DFT results

* third transition state in the aqueous cleavage of the B-O bond of B(OH)2-OSi(OH)3 (a cluster model of borosilicate glass) by HF2⁻, 6 further explicit waters, etchant at 1 mol/L, associative path; at this point: B-O breaks: B3LYP-D4/C-PCM B-O distance (bond to the leaving group) 1.914 Å, magnitude of the imaginary frequency 202 cm-1